the gas-phase protolysis MoOCl3 + N2H4 → MoO(NH2NH)Cl2 + HCl; ωB97X-D3(BJ); d(Mo–N) of the new bond in the first product: 1.99 Å; Mo–N Mayer bond order in the first product (new bond): 1.47; q_Hirshfeld(Mo) in product 1: 0.72 e; H-Cl distance (new bond, second product): 1.28 Å; Mayer bond order (MBO) of the newly formed H–Cl bond in the second product: 0.99